Calculated properties

FeBi<sub>2</sub>Se<sub>4</sub>, free-standing 2D crystal, +1.5% biaxial strain in its plane by DFT-LDA (remark: doubtful) => DOS near E<sub>F</sub> (about ±0.2 eV) 0.847 states/eV per atom